{"formula": "germanium dangling bond with two Si back-bonds and one Ge back-bond near the SiO2/Si0.25Ge0.75(001) interface, Si0.25Ge0.75 relaxed", "case": "0.9 Å into the Si0.25Ge0.75 from interface 1, total charge 0, reaction: Ge• + HF → Ge-F + H", "xc": "RPBE", "remark": "one path at one site in one model; an end point may not be fully relaxed; not checked against measurements", "energy of the separated products relative to the separated reactants [eV]": 1.27}
{"formula": "SiO2:N on Si(001)", "case": "Si dangling bond (backed by three Si, a centre of the Pb family) near the interface, 1.0 Å into the Si from interface 1, total charge 0, reaction: Si• + H2 → Si-H + H", "xc": "RPBE", "remark": "one path at one site in one model; the same calculation in HSE06 missed its lab check", "energy of the separated products relative to the separated reactants [eV]": 1.55}
{"formula": "an As dangling bond (backed by three Ga) near the interface of HfO2 on GaAs(110)", "case": "1.2 Å into the GaAs from interface 2, the lower (110) face of GaAs against HfO2, total charge 0, reaction: As• + H2 → As-H + H", "xc": "r2SCAN+rVV10", "remark": "one path at one site in one model; not checked against measurements", "energy of the separated products relative to the separated reactants [eV]": 1.64}
{"formula": "an N dangling bond (backed by two Si and one Ga) near the interface of Si3N4 on the polar faces of Al0.25Ga0.75N", "case": "1.1 Å into the amorphous Si3N4 from interface 1, the metal face, (0001), of Al0.25Ga0.75N against Si3N4, total charge 0, reaction: N• + H2 → N-H + H", "xc": "hybrid DFT (HSE06)", "remark": "one path at one site in one model; not checked against measurements", "energy of the separated products relative to the separated reactants [eV]": 0.34}
{"formula": "dangling bond on a Ga atom back-bonded to two As and one O, near the interface between Al2O3 and In0.5Ga0.5As(001) terminated by cations", "case": "0.5 Å into the In0.5Ga0.5As from interface 1, the upper cation-terminated (001) face of In0.5Ga0.5As against Al2O3, total charge 0, reaction: Ga• + HCl → Ga-Cl + H", "xc": "hybrid DFT (HSE06)", "remark": "one path at one site in one model; not checked against measurements", "energy of the separated products relative to the separated reactants [eV]": 0.65}